Simulation summary

Cs2CaVBr6 in R-3m
functional: r2SCAN+U+rVV10
spacing between the uppermost valence band and the next one of like spin: 0.00 eV

YMnInSe₃ in #11
functional: r2SCAN+rVV10
spacing between the uppermost valence band and the next one of like spin: 0.39 eV

ZrV₂F₈ in #12
functional: r2SCAN+U
spacing between the uppermost valence band and the next one of like spin: 0.01 eV

BiNiIrO6 in P42nm
functional: r2SCAN+U
spacing between the uppermost valence band and the next one of like spin: 0.00 eV

La₃PuO₇ in #63
functional: r²SCAN
spacing between the uppermost valence band and the next one of like spin: 0.07 eV

Sr₃Co₂O₄Cl₂ in #139
functional: r2SCAN+U
spacing between the uppermost valence band and the next one of like spin: 0.04 eV

MgRh2IrO6 in R3
functional: r²SCAN
spacing between the uppermost valence band and the next one of like spin: 0.00 eV

KCoI₃ in #194
functional: r2SCAN+U+rVV10
spacing between the uppermost valence band and the next one of like spin: 0.00 eV

Co(H₂SeO₃)₂Cl₂·2H₂O in #14
functional: r2SCAN+U+rVV10
spacing between the uppermost valence band and the next one of like spin: 0.00 eV

CrGeNbO6 in P42nm
functional: r2SCAN+U
spacing between the uppermost valence band and the next one of like spin: 0.41 eV

(NH₄)₂ReBr₆ in #225
functional: r2SCAN+rVV10
spacing between the uppermost valence band and the next one of like spin: 0.18 eV

Ba₂EuBiO₆ in #2
functional: r²SCAN
spacing between the uppermost valence band and the next one of like spin: 0.03 eV

Rb₄La₃CeSe₈ in #166
functional: r2SCAN+rVV10
spacing between the uppermost valence band and the next one of like spin: 1.52 eV
energy separation between the spin-up and spin-down valence-band maxima: 1.50 eV

UHCl₆ in #2
functional: r2SCAN+rVV10
spacing between the uppermost valence band and the next one of like spin: 0.89 eV
energy separation between the spin-up and spin-down valence-band maxima: 0.93 eV

Rb3LiCu2F9 in P-3m1
functional: r²SCAN
spacing between the uppermost valence band and the next one of like spin: 0.90 eV

Tl₂PbPu₃O₁₂ in #5
functional: r²SCAN
spacing between the uppermost valence band and the next one of like spin: 0.18 eV

TiH₂Br₃ in #194
functional: r2SCAN+U+rVV10
spacing between the uppermost valence band and the next one of like spin: 0.00 eV

CaMnPa₂O₈ in #65
functional: r²SCAN
spacing between the uppermost valence band and the next one of like spin: 0.07 eV

ZnMn₄F₁₀ in #166
functional: r2SCAN+U
spacing between the uppermost valence band and the next one of like spin: 0.00 eV

LiCuPaS3 in P21/m
functional: r²SCAN
spacing between the uppermost valence band and the next one of like spin: 0.09 eV

K₂MnGeBr₆ in #148
functional: r2SCAN+U+rVV10
spacing between the uppermost valence band and the next one of like spin: 0.29 eV

RbMnH₃ in #194
functional: r²SCAN
spacing between the uppermost valence band and the next one of like spin: 0.00 eV

KFeHBP₂O₉ in #2
functional: r2SCAN+U
spacing between the uppermost valence band and the next one of like spin: 0.01 eV

Cm₂SBr₄ in #15
functional: r2SCAN+rVV10
spacing between the uppermost valence band and the next one of like spin: 0.09 eV

Ca₂CuO₂I₂ in #139
functional: r2SCAN+rVV10
spacing between the uppermost valence band and the next one of like spin: 0.24 eV

LiAc₄RhO₈ in #65
functional: r²SCAN
spacing between the uppermost valence band and the next one of like spin: 0.52 eV

Ba₃Mn₂PtO₉ in #166
functional: r2SCAN+U
spacing between the uppermost valence band and the next one of like spin: 0.00 eV

Rb₂KU₂O₇ in #63
functional: r2SCAN+U
spacing between the uppermost valence band and the next one of like spin: 0.00 eV
energy separation between the spin-up and spin-down valence-band maxima: 0.91 eV

Cs3CeNd2S6 in C2/m
functional: r2SCAN+rVV10
spacing between the uppermost valence band and the next one of like spin: 1.96 eV
energy separation between the spin-up and spin-down valence-band maxima: 1.94 eV

Na₂YMnO₄ in #15
functional: r2SCAN+U
spacing between the uppermost valence band and the next one of like spin: 0.00 eV

Cs₂RhVS₄ in #70
functional: r2SCAN+rVV10
spacing between the uppermost valence band and the next one of like spin: 0.00 eV

KNa₃Np₂S₆ in #12
functional: r²SCAN
spacing between the uppermost valence band and the next one of like spin: 0.02 eV